Calculated properties

At the r2SCAN level, a suspended 0.61 nm diameter [0001]-oriented nanowire of WC [P-6m2, hexagonal] (modeled as a periodic W4C4 cell of 8 atoms) (remark: this method missed its lab check on elements' work functions; partly reconstructed from the ideal cut; magnetic here, unlike the bulk, perhaps spuriously) shows a work function Φ of 4.75 eV.
At the r2SCAN+rVV10 level, a full inhibitor layer of C6H6 (bound by C6H6 → C6H5* + ½ H2) on clean W(110) surface (supercell area 1.48 nm², surface density 2.7 molecules per nm²) shows a Φ of 3.51 eV.
According to rev-vdW-DF2, CN adsorbed on Rh(111) (periodic surface cell of 1.01 square nanometres) has a work function of the adsorbate-covered surface at 6.0 per nm² of 6.97 eV, a mean Bader charge per adsorbate at 6.0 per nm² of -0.46 e, a work function of the adsorbate-covered surface at 7.0 per nm² of 7.35 eV, a mean Bader charge per adsorbate at 7.0 per nm² of -0.42 e, a work function of the adsorbate-covered surface at 7.9 per nm² of 7.54 eV and a mean Bader charge per adsorbate at 7.9 per nm² of -0.41 e.
At the PBEsol level, a suspended 0.42 nm diameter [111]-oriented nanowire of CoAl [Pm-3m, cubic] (modeled as a periodic Al3Co3 cell of 6 atoms) (remark: this method missed its lab check on elements' work functions) shows a work function Φ of 4.27 eV.
At the rev-vdW-DF2 level, SiH3-covered Ni-terminated δ-Ni2Si(100), indexed with b < a < c (periodic surface cell of 1.05 square nanometres) shows a work function of the adsorbate-covered surface at 3.8 per nm² of 4.79 eV, a mean Bader charge per adsorbate at 3.8 per nm² of 0.13 e, a work function of the adsorbate-covered surface at 4.8 per nm² of 4.80 eV, a mean Bader charge per adsorbate at 4.8 per nm² of 0.10 e, a work function of the adsorbate-covered surface at 5.7 per nm² of 4.71 eV and a mean Bader charge per adsorbate at 5.7 per nm² of 0.10 e.
At the r2SCAN+rVV10 level, a full inhibitor layer of ethanol (bound by EtOH → C2H5O* + ½ H2) on clean Cu(111) surface (supercell area 1.48 nm², surface density 4.7 molecules per nm²) shows a Φ of 3.20 eV.
At the rev-vdW-DF2//r2SCAN+rVV10 level, Al(111) slab, initially bare, with Br surface coverage of 3.6 atoms per square nanometre (in-plane supercell area: 0.83 nm2) (remark: r2SCAN+rVV10 missed its lab check on level shifts) shows a Φ of 5.07 eV and a work function shift with respect to the unmodified surface of 0.83 eV.
According to RPBE on rescaled PBEsol geometries, a free-standing (111) nanofilm (thickness 1.2 nm) of Co [Fm-3m, cubic] (6 ML thick) (remark: this method missed its lab check on elements' work functions) has a work function Φ of 4.80 eV.